Calculated properties

r2SCAN predicts that trüstedtite (trinickel tetraselenide) (+1.5% biaxial strain in the (001) plane, other dimensions held) has an electronic density of states near the Fermi level (within about 0.4 eV) of 0.622 states/eV per atom, a ΔE vs. the undeformed cell of 5.605 meV atom⁻¹ and an avg. in-plane stress (+ = tension) of 3.275 GPa.

LDA predicts that ZrSnTe10 in Amm2 (at 2 GPa) has an electronic density of states near the Fermi level (within about 0.4 eV) of 0.406 states/eV per atom.

HISS gives orthorhombic Ag2Au3CuIn4Sn2 in Pmm2 (remark: doubtful: the k-mesh, or the interpolation on it, may be too coarse) an electronic density of states near the Fermi level (within about 0.4 eV) of 0.359 states/eV per atom.

MS-B86bl gives orthorhombic MnPt2Zr in Pmmm (remark: not the ground state) an electronic density of states near the Fermi level (within about 0.4 eV) of 0.742 states/eV per atom and a largest on-site spin moment of 3.066 μB.

HISS gives cubic palladium(II) bromide (PdBr2) in Pa-3 an electronic density of states near the Fermi level (within about 0.4 eV) of 0.496 states/eV per atom.

r2SCAN-L predicts that monoclinic GeMn16Pb in C2/m has an electronic density of states near the Fermi level (within about 0.4 eV) of 1.196 states/eV per atom.

HSEsol gives Nb2CoAl4 in Cm (spins alternating (001) planes) an electronic density of states near the Fermi level (within about 0.4 eV) of 0.249 states/eV per atom and a largest on-site spin moment of 1.831 μB.

r2SCAN gives orthorhombic FePd2 in Pnma an electronic density of states near the Fermi level (within about 0.4 eV) of 0.685 states/eV per atom, a DOS spin polarization near EF of -66.39 % and a largest on-site spin moment of 3.392 μB.

HSE06 gives trigonal Cr3Hf2N6Nb in P3m1 (at 7.5 GPa) an electronic density of states near the Fermi level (within about 0.4 eV) of 0.165 states/eV per atom, a DOS spin polarization near EF of -35.96 % and a largest on-site spin moment of 2.652 μB.

r2SCAN gives rhombohedral CaY3Zn8 in R3m (remark: doubtful: the average over energy may be far from the value at the Fermi level itself, and can even change the other way) an electronic density of states near the Fermi level (within about 0.4 eV) of 0.497 states/eV per atom.

r2SCAN predicts that trigonal S6V5 in P-31c has an electronic density of states near the Fermi level (within about 0.4 eV) of 0.705 states/eV per atom.

HSE06+D3(BJ) gives trigonal ordered PtSe1.2Te0.8 in P-3m1 (-0.75% uniaxial strain along [1-100]) an electronic density of states near the Fermi level (within about 0.4 eV) of 0.269 states/eV per atom.

SCAN+rVV10 gives rhombohedral Co8Ta3W in R3m (no spin) an electronic density of states near the Fermi level (within about 0.4 eV) of 1.373 states/eV per atom.

LDA gives BaFeO2H in P4/mmm (spins 120° spiral) an electronic density of states near the Fermi level (within about 0.4 eV) of 0.366 states/eV per atom and a largest on-site spin moment of 2.393 μB.

N12 predicts that orthorhombic CoFeSi in Pnma (+2.4% biaxial strain in the (010) plane) has an electronic density of states near the Fermi level (within about 0.4 eV) of 1.184 states/eV per atom, a DOS spin polarization near EF of -32.04 % and a largest on-site spin moment of 1.516 μB.

HSE06 predicts that La5Zn3 in P63/mcm has an electronic density of states near the Fermi level (within about 0.4 eV) of 0.982 states/eV per atom.

LDA gives TaNb2MoS8 in Pmm2 (at 1.5 GPa) an electronic density of states near the Fermi level (within about 0.4 eV) of 0.581 states/eV per atom.

v2-sregTM gives Fe2CoMn3 in P2/m (at 12 GPa) an electronic density of states near the Fermi level (within about 0.4 eV) of 1.069 states/eV per atom and a largest on-site spin moment of 1.361 μB.

HSE06 predicts that monoclinic Bi2SbSc6Te3 in C2/m (-1.5% biaxial strain in the (001) plane) has an electronic density of states near the Fermi level (within about 0.4 eV) of 0.440 states/eV per atom, a ΔE vs. the undeformed cell of 3.748 meV atom⁻¹ and an avg. in-plane stress (+ = tension) of -1.545 GPa.

PBEsol+SOC gives orthorhombic CaH5Ti in Imma an electronic density of states near the Fermi level (within about 0.4 eV) of 0.308 states/eV per atom, a largest on-site spin moment of 0.595 μB and a max. abs. orbital moment on a single atom of 0.013 μB.

v2-sregTM gives rhombohedral Bi2Ge3Se6 in R3m (at 0.5 GPa) an electronic density of states near the Fermi level (within about 0.4 eV) of 0.191 states/eV per atom.

vdW-DF-cx gives monoclinic Al2C2Ta in C2/m (C2/m order) an electronic density of states near the Fermi level (within about 0.4 eV) of 0.306 states/eV per atom.

r2SCAN gives monoclinic Al6AsGa2N4Sb3 in Cm (+4.5% uniaxial strain along [010], other dimensions held) an electronic density of states near the Fermi level (within about 0.4 eV) of 0.152 states/eV per atom and a uniaxial stress (tension positive) of 4.536 GPa.

r2SCAN-L predicts that orthorhombic Cu2MgO4Zn in Pmm2 (Pmm2 order with 33% unlike pairs) has an electronic density of states near the Fermi level (within about 0.4 eV) of 0.584 states/eV per atom.

HSE06 predicts that rhombohedral N7Ru3Ti2Zr2 in R3m has an electronic density of states near the Fermi level (within about 0.4 eV) of 0.210 states/eV per atom.

r2SCAN predicts that Mg6SiGe3 in Immm has an electronic density of states near the Fermi level (within about 0.4 eV) of 0.275 states/eV per atom and an E − E(Amm2 ordering) of -1.087 meV atom⁻¹.

optB86b-vdW+SOC gives trigonal Se8SnTa2V in P3m1 (-3% uniaxial strain along [11-20]) an electronic density of states near the Fermi level (within about 0.4 eV) of 0.504 states/eV per atom, a largest on-site spin moment of 1.225 μB and a max. abs. orbital moment on a single atom of 0.026 μB.

PBEsol gives Cs4CrGeBr12 in R-3m (+1.5% uniaxial strain along [0001]) an electronic density of states near the Fermi level (within about 0.4 eV) of 0.772 states/eV per atom, a DOS spin polarization near EF of 29.77 %, a largest on-site spin moment of 2.160 μB, a ΔE vs. the undeformed cell of 0.402 meV atom⁻¹ and a uniaxial stress (tension positive) of 0.262 GPa.

r2SCAN+D3(BJ)-ATM predicts that CaMg5AlGa in C2/c has an electronic density of states near the Fermi level (within about 0.4 eV) of 0.346 states/eV per atom.

r2SCAN+D3(BJ) predicts that trigonal HfSe2SnTe2 in P3m1 (at 1.5 GPa) has an electronic density of states near the Fermi level (within about 0.4 eV) of 0.208 states/eV per atom.

PBEsol predicts that monoclinic Ga4NbSe8 in C2/m has an electronic density of states near the Fermi level (within about 0.4 eV) of 0.226 states/eV per atom.

PBEsol gives monoclinic Nb3Ta8 in C2/m (at 3 GPa) an electronic density of states near the Fermi level (within about 0.4 eV) of 1.314 states/eV per atom.